rev-vdW-DF2 gives Ru(CH3C(O)CHC(CH2)O)(acac)(ads) → Ru(acac)(ads) + CH3C(O)CHC(CH2)O(ads) on Ru(0001) (acac: acetylacetonate) (remark: the barrier may be too low, as DFT didn't follow the whole path; DFT didn't follow the whole path; an earlier saddle may be higher) a Ru-O distance in the transition state (breaking bond) of 2.94 Å, a magnitude of the transition state's imaginary frequency (rigid slab) of 72 cm-1, a net Bader charge on the adsorbate in the transition state of -1.49 e and a zero-point correction to the forward barrier of -0.07 eV.